Simulation summary

Within rev-vdW-DF2//r2SCAN+rVV10, the reaction Zr(THF)2* + 4 F* → ZrF4(THF)2(g) at the added Zr atom (originally bonded to 6 F) on β-ZrF4(100) with one added ZrF4 unit (1.54 nm² cell) (remark: not checked against measurements; a state may be metastable) is found to have an energy cost of releasing the etch product from the surface into the gas phase of 2.18 eV.